rVV10 run on TlCl2Br (space group Cm) finished: E_form = -0.80 eV/atom
r2SCAN run on SrCaNi4Sn2 (space group P-6m2), Sb substituting for Sn, 1 in 8 finished: substitutional energy = -0.50 eV
HSE06 run on Ag2B2SSe3 (space group C2), Te substituting for Se (site 1 of 2), 1 in 12 finished: calculated max. energy gap near E_F = 2.445 eV, calculated highest occupied to lowest unoccupied eigenvalue gap = 2.445 eV
optPBE-vdW run on SrCaU2O8 (space group P2/m), neutral O vacancy (site 3 of 4), 24-atom cell finished: net spin magnetic moment per cell = 2 μB, maximum atom-resolved spin moment = 0.837 μB
HSE06 run on ZrAgZnSn (space group Pmmm) finished: DOS within ~0.4 eV of E_F = 0.290 states/eV per atom
r2SCAN run on MgZnS2(100) slab (space group Pnma), 9.4 Å film finished: γ_surf = 0.45 J m-2
SCAN+rVV10 run on IrPt2 (space group P-3m1), Ru substituting for Ir, 1 in 9 finished: DOS within ~0.4 eV of E_F = 1.280 states/eV per atom
r2SCAN run on Sr2Au4Ge3Sb (space group C222) finished: a-axis lattice constant = 6.406 Å, lattice parameter b = 6.407 Å, cell length c = 11.01 Å